When In$_{5}$Gd$_{3}$ [No. 63] is calculated with r2SCAN, the largest sphere-integrated spin magnetisation is 7.28 Bohr magnetons and the energy difference E$_{non}$-AM − E$_{AM}$ between the most stable non-altermagnetic and altermagnetic orders is -13 meV per magnetic atom. We ran r2SCAN on Al$_{4}$ZnTi$_{4}$ [No. 139] and found that its Ti–Al nearest-neighbor distance is 2.75 Å and its Zn–Al nearest-neighbor distance is 2.80 Å.